Task: estimate the r2SCAN+rVV10 result for the band of the O-H stretch of OH bonded to La and Si (one mode per cell) at the reacting site after the step La-O-H* + HfCl4 → La-O-HfCl3* + HCl (earlier: LaCp3 binds at O-H and loses Cp as CpH, then H2O replaces the grafted group's Cp with OH, releasing CpH (twice)) on (101)-oriented alpha-cristobalite SiO2 with 4.9 Q3 Si-OH surface sites per nm² (1.6 nm² cell) (remark: not checked against measurements; the product may have lower forms).
Answer: infrared intensity (per cell, field normal to the surface) 1.9 km/mol

Task: estimate the PBEsol result for the band of the antisymmetric Si-N stretch of N bonded to Hf and two Si (one mode per cell) at the reacting site after the step N-H* + HfBr4 → N-HfBr3* + HBr on (0001)-oriented β-Si3N4 with 6.0 NH2 and 6.0 NH surface species per nm² (1.5 nm² cell) (remark: not checked against measurements; the product may have lower forms; rough, from few k-points).
Answer: infrared intensity (per cell, summed over both in-plane directions) 440 km/mol